First-principles data

Formula; Symmetry; System; Theory; Remark; Activation barrier for 3D migration neglecting zero-point vibrational energy [eV]; 3D diffusion barrier with r2SCAN zero-point correction [eV]
NbSi2; P6222; C migration by the interstitial mechanism; PBEsol on rescaled r²SCAN geometries; not checked against measurements; 1.14; 1.13
RuTi; Pm3̄m; Nᵢ migration; PBEsol on rescaled r²SCAN geometries; not checked against measurements; 1.93; 1.90